Calculated properties

- the aqueous cleavage of the Si-H bond of Si(OSiH3)(SiH3)(OH)-H (a cluster model of silicon with oxygen) by HF2⁻, 3 further explicit waters, etchant at 1 mol/L, associative path: r2SCAN-D4/SMD//B3LYP-D4 (remark: this method missed its lab check) complexation free energy at 25 °C (reactant complex minus separated reactants) 12.9 kJ mol⁻¹, Gibbs energy of activation Δ‡G for TS1 measured from the isolated reactants (formation of the Si-F bond, 25 °C) 38.7 kJ mol⁻¹, Gibbs free energy of the intermediate (adduct) relative to the separated reactants at 25 °C 22.2 kJ mol⁻¹, Gibbs free energy of TS2 (Si–H bond cleavage with H transfer) relative to the separated reactants at 25 °C 28.1 kJ mol⁻¹, Gibbs energy ΔG of the post-reactive complex relative to the reactants at infinite separation (25 °C) -89.0 kJ mol⁻¹
- the aqueous cleavage of the Sn-O bond of Sn(OH)3-OSn(OH)3 (a cluster model of SnO2) by water (helped by NH3), 3 further explicit waters, etchant at 1 mol/L, hydrolysis: ωB97M-V/C-PCM//B3LYP-D4 (remark: this method missed its lab check; includes the metal's uptake of water; the metal may hold too few waters; forms with a further bridge, which can be much lower, were left out) complexation free energy at 25 °C (reactant complex minus separated reactants) -106.6 kJ mol⁻¹, Gibbs energy of activation Δ‡G from separated reactants (tin–oxygen bond cleavage, T = 25 °C) -69.7 kJ mol⁻¹, Gibbs energy ΔG of the post-reactive complex relative to the reactants at infinite separation (25 °C) -68.4 kJ mol⁻¹
- Si nitride Si-N bond cleavage by HF + H₃O⁺ (Si(NH₂)₃-NHSi(NH₂)₃ cluster, water as solvent), extra explicit H2O: 3, etchant: 1 mol/L, preassociated, mechanism: associative: r2SCAN-D4/SMD//B3LYP-D4 (remark: this method missed its lab check) complexation free energy at 25 °C (reactant complex minus separated reactants) -80.0 kJ mol⁻¹, Gibbs energy of activation Δ‡G for TS1 measured from the isolated reactants (formation of the Si-F bond, 25 °C) -59.6 kJ mol⁻¹, Gibbs energy change from the separated reactants to the first intermediate (adduct) at 25 °C -124.2 kJ mol⁻¹, Gibbs free energy of the second transition state (H transfer) relative to the separated reactants at 25 °C -108.6 kJ mol⁻¹, Gibbs energy ΔG of the 2nd intermediate (addition complex) relative to the infinitely separated reactants at 25 °C -138.0 kJ mol⁻¹, Gibbs energy of the third activated complex (Si-O bond forming) minus the summed Gibbs energies of the individual reactants at 25 °C -84.1 kJ mol⁻¹
- the aqueous cleavage of the Si-Si bond of Si(OH)F-Si on an edge of a ten-atom cage cut from silicon and capped with H, as on a (100) face (a cluster model of silicon) by water, 3 further explicit waters, in pure water, direct path with no adduct: ωB97M-V/SMD//B3LYP-D4 (remark: this method missed its lab check) complexation free energy at 25 °C (reactant complex minus separated reactants) 8.0 kJ mol⁻¹, Gibbs energy of the first transition state relative to the separated reactants (Si-O forms, Si-Si breaks and 2 H transfers, 25 °C) 73.6 kJ/mol, free energy at 25 °C of the bond-cleaved intermediate with a new group on the centre, relative to the isolated reactants 50.9 kJ mol⁻¹, Gibbs free energy change from the isolated reactants to the second transition state (involving 2 H transfers) at 25 °C 54.6 kJ mol⁻¹, Gibbs energy ΔG of the post-reactive complex relative to the reactants at infinite separation (25 °C) -85.0 kJ mol⁻¹
- aqueous cleavage of the Ga-O bond of Ga(OH)2(H2O)-OSn(OH)3 (a cluster model of an oxide of In, Ga, Zn or Sn, such as IGZO or ITO) by F⁻, with 3 extra explicit water molecules and 1 M etchant, route where the new group first attaches to the metal: PBE0-D3(BJ)/SMD//B3LYP-D4 (remark: this method missed its lab check; includes the metal's uptake of water; the metal may hold too few waters; forms with a further bridge, which can be much lower, were left out) complexation free energy at 25 °C (reactant complex minus separated reactants) -57.0 kJ mol⁻¹, Gibbs free energy of the first transition state (Ga-F bond formation and H transfer) relative to the separated reactants at 25 °C -35.9 kJ mol⁻¹, G(intermediate) − G(separated reactants) at 25 °C (bond intact, new non-aqua ligand on the metal) -63.7 kJ mol⁻¹, ΔG_TS2 relative to the free reactants (Ga-O breaking, T = 25 °C) -47.3 kJ mol⁻¹, Gibbs energy ΔG of the post-reactive complex relative to the reactants at infinite separation (25 °C) -51.9 kJ mol⁻¹
- the aqueous cleavage of the Ga-As bond of Ga(OH)2(H2O)-AsH2 (a cluster model of GaAs) by H3PO4, 6 further explicit waters, etchant at 1 mol/L, a path on which the metal first binds the new group: LC-ωPBE-D3(BJ)/SMD//B3LYP-D4 (remark: this method missed its lab check; includes the metal's uptake of water; the metal may hold too few waters) complexation free energy at 25 °C (reactant complex minus separated reactants) -27.4 kJ mol⁻¹, Gibbs energy of activation Δ‡G for TS1 measured from the isolated reactants (formation of the Ga-O bond, 25 °C) -10.0 kJ mol⁻¹, relative free energy ΔG of IM1 at 25 °C (bond still intact, new ligand other than water at the metal centre, separated reactants taken as zero) -52.4 kJ mol⁻¹, Gibbs free energy of the second transition state (H transfer) relative to the separated reactants at 25 °C 15.8 kJ mol⁻¹, ΔG of the second intermediate vs. separated reactants (bond intact, new ligand other than H2O on the metal, 25 °C) -27.9 kJ mol⁻¹
- the aqueous cleavage of the Si-N bond of Si(NH2)3-N(SiH3)2 (a cluster model of silicon nitride) by H2SO4, 3 further explicit waters, etchant at 1 mol/L, its parts already together, associative path: LC-ωPBE-D3(BJ)/SMD//B3LYP-D4 (remark: this method missed its lab check) complexation free energy at 25 °C (reactant complex minus separated reactants) -36.7 kJ mol⁻¹, Gibbs energy of activation Δ‡G for TS1 measured from the isolated reactants (formation of the Si-O bond, 25 °C) -23.3 kJ mol⁻¹, Gibbs energy change from the separated reactants to the first intermediate (adduct) at 25 °C -52.3 kJ mol⁻¹, Gibbs energy ΔG of the 2nd intermediate (addition complex) relative to the infinitely separated reactants at 25 °C -98.8 kJ mol⁻¹, TS3 free energy referenced to the free reactants (H transfer, 25 °C) -97.4 kJ mol⁻¹, relative Gibbs energy of intermediate 3 (adduct, 25 °C, separated reactants = 0) -99.8 kJ mol⁻¹
- the aqueous cleavage of the Si-O bond of Si(OH)-O at a corner of the prism Si6O9, on the edge between its two triangles, whose other corners bear H (a cluster model of SiO2) by HF, 3 further explicit waters, etchant at 1 mol/L, associative path: r2SCAN-D4/SMD//B3LYP-D4 (remark: this method missed its lab check) complexation free energy at 25 °C (reactant complex minus separated reactants) 19.8 kJ mol⁻¹, Gibbs energy of activation Δ‡G for TS1 measured from the isolated reactants (formation of the Si-F bond, 25 °C) 43.2 kJ mol⁻¹, Gibbs energy change from the separated reactants to the first intermediate (adduct) at 25 °C 35.9 kJ mol⁻¹, Gibbs free energy change from the isolated reactants to the second transition state (involving 2 H transfers) at 25 °C 55.7 kJ mol⁻¹, Gibbs energy ΔG of the 2nd intermediate (addition complex) relative to the infinitely separated reactants at 25 °C 54.0 kJ mol⁻¹, Gibbs free energy of TS3 (Si-O bond cleavage) relative to the separated reactants at 25 °C 59.8 kJ mol⁻¹
- aqueous-phase reaction of HF₂⁻ with Si(OH)₃-SiH₃ (Si cluster model) that breaks the Si-Si bond, associative pathway, 4 additional explicit waters, etchant concentration 1 mol/L: ωB97M-V/SMD//B3LYP-D4 (remark: this method missed its lab check) complexation free energy at 25 °C (reactant complex minus separated reactants) 8.2 kJ mol⁻¹, Gibbs energy of activation Δ‡G for TS1 measured from the isolated reactants (formation of the Si-F bond, 25 °C) 40.4 kJ mol⁻¹, Gibbs free energy of the intermediate (adduct) relative to the separated reactants at 25 °C 23.4 kJ mol⁻¹, ΔG(25 °C) for separated reactants → TS2 (3 H transfers accompanying Si–Si cleavage) 49.7 kJ mol⁻¹, Gibbs energy ΔG of the post-reactive complex relative to the reactants at infinite separation (25 °C) -114.1 kJ mol⁻¹
- the aqueous cleavage of the B-O bond of B(OH)F-OSi(OH)3 (a cluster model of borosilicate glass) by acid hydrolysis with H3O⁺, 3 further explicit waters, etchant at 1 mol/L, associative path: PBE0-D3(BJ)/SMD//B3LYP-D4 (remark: this method missed its lab check; probably too high, as the hydronium must stay beside the bond) complexation free energy at 25 °C (reactant complex minus separated reactants) 22.6 kJ mol⁻¹, Gibbs energy of activation Δ‡G for TS1 measured from the isolated reactants (formation of the B-O bond, 25 °C) 44.1 kJ mol⁻¹, Gibbs energy change from the separated reactants to the first intermediate (adduct) at 25 °C 26.4 kJ mol⁻¹, Gibbs free energy change from the isolated reactants to the second transition state (involving 2 H transfers) at 25 °C 47.1 kJ mol⁻¹, Gibbs energy ΔG of the 2nd intermediate (addition complex) relative to the infinitely separated reactants at 25 °C 43.4 kJ mol⁻¹, Gibbs free energy of TS3 (B-O bond cleavage) relative to the separated reactants at 25 °C 56.2 kJ mol⁻¹
- NH₂OH-induced Zr-O bond rupture in the Zr(OH)₃-OZr(OH)₃ cluster model of ZrO₂ in aqueous media with the reagent's O as the donor atom, direct reaction in 1 M etchant without forming an adduct, 3 extra explicit solvent waters: LC-ωPBE-D3(BJ)/SMD//B3LYP-D4 (remark: this method missed its lab check; includes the metal's uptake of water; the metal may hold too few waters; forms with a further bridge, which can be much lower, were left out) complexation free energy at 25 °C (reactant complex minus separated reactants) -79.6 kJ mol⁻¹, Gibbs energy of the transition state relative to the separated reactants (Zr-O forms and Zr-O breaks, 25 °C) -29.4 kJ/mol, Gibbs energy ΔG of the post-reactive complex relative to the reactants at infinite separation (25 °C) -44.6 kJ mol⁻¹
- Y-O bond breaking by OH⁻(aq) in Y₂O₃ modeled as an Y(OH)F(H₂O)-OY(OH)₂(H₂O) cluster, hydrolysis reaction, 3 additional explicit waters, etchant concentration 1 mol/L: r2SCAN-D4/SMD//B3LYP-D4 (remark: this method missed its lab check; includes the metal's uptake of water; the metal may hold too few waters; forms with a further bridge, which can be much lower, were left out) complexation free energy at 25 °C (reactant complex minus separated reactants) -86.9 kJ mol⁻¹, Gibbs energy of activation Δ‡G from separated reactants (yttrium–oxygen bond cleavage, T = 25 °C) -52.5 kJ mol⁻¹, Gibbs energy ΔG of the post-reactive complex relative to the reactants at infinite separation (25 °C) -54.6 kJ mol⁻¹